Sr2CaWO6 (No. 14), calcium-site lithium (LiCa), at the chemical potential limit most favorable to the defect
functional: r²SCAN with HSE06 band edges
defect formation energy at the valence band maximum (q = +1): 0.60 eV
defect formation energy at the valence band maximum (q = 0): 1.16 eV
defect formation energy at the valence band maximum (q = -1): 2.34 eV

scandium iodide (No. 148), scandium-site magnesium (MgSc), at the chemical potential limit most favorable to the defect
functional: r²SCAN+rVV10 with HSE06 band edges
remark: further charges may be stable
defect formation energy at the valence band maximum (q = 0): 1.74 eV
defect formation energy at the valence band maximum (q = -1): 2.40 eV